vdW-DF predicts that Zr5Ru4Co [P4/mmm] has a density of states within about 0.2 eV of the Fermi level of 0.484 states/eV per atom.
r2SCAN predicts that tetragonal Nb₄Si₄BiSb₃ [I4mm, #107] has a formation energy of -0.4 eV/atom.
HSE06 predicts that ScHfNO2 [I212121] (+2% biaxial strain in the (001) plane) has a volume of 12 Å³/atom.
HSE06 predicts that triclinic SnGe₂C₃Si₂ [P1, #1] ((001) biaxial strain, ε = -2.4%) has a lattice constant a of 4.749 Å, a lattice constant b of 4.759 Å, a lattice constant c of 5.846 Å, a density of 5.369 g/cm³, a mean distance to the nearest neighbour of 1.991 Å and a shortest distance from Si to its first shell of neighbours of 1.889 Å.
r2SCAN predicts that chalcopyrite MgSnSb₂ has a lowest optical phonon at the zone centre (negative if imaginary) of 45.86 cm⁻¹.
MACE-MPA-0 (machine-learned potential) predicts that Mn2STe [Pmc21] has a lowest optical phonon at the zone centre (negative if imaginary) of 40.72 cm⁻¹.
PET-MAD-S 1.6 (machine-learned potential) predicts that Sc2Au2Cd3 [R-3m] has a volume of 21 Å³/atom.
r2SCAN predicts that Li2HgSnS2Te2 [P1] has a calculated band gap of 1.1 eV.